With WC, we obtain for a (110)-oriented surface of L10 NiFe (thickness t = 3.5 Å) a net magnetic moment of 1.8 μB per atom.
Calculations on Fe (Fm-3m) with rSCAN yield a net magnetic moment of 2.5 μB per atom. When Fe (phase not stated) is measured, the saturation moment per atom is 2.22 μB (bulk crystalline).
Calculations on a thin film exposing the (100) face of Ni2Ag3 (thickness ≈ 8 Å, Au substituted for the outermost Ag) with PBE yield a net magnetic moment of 0.1 μB per atom.
With PW91, we obtain for a (100)-oriented surface of CoFe (C2/m) (thickness t = 8.5 Å) a net magnetic moment of 2.3 μB per atom.
Calculations on a 2D sheet of NdLaTe6 (Amm2) (1 ML) with PBE+D3(BJ) yield a net magnetic moment of 0.4 μB per atom.
Calculations on a (0001)-oriented surface of MnFe2 (P-3m1) (thickness t = 9.7 Å) with PBEsol (remark: doubtful) yield a net magnetic moment of 1.3 μB per atom.
With r2SCAN, we obtain for MnBi2Te4 (R-3m) a net magnetic moment of 0.7 μB per atom.
With PBE, we obtain for the (10-10) surface of RhCo2 (P-3m1) (6.8 Å film) a net magnetic moment of 1.4 μB per atom.